First-principles data

Co [P6₃/mmc, No. 194], (404̄1) face, miscut from (101̄0), no reconstruction, short first interlayer spacing on the terrace, second-lowest-energy step-edge termination (PBEsol), minimum coordination number 6 at Co by LDA on rescaled PBEsol geometries (remark: not checked against measurements) -> work function φ 4.92 eV [observed: Co (phase not stated): work function = 5 eV (typical literature value)]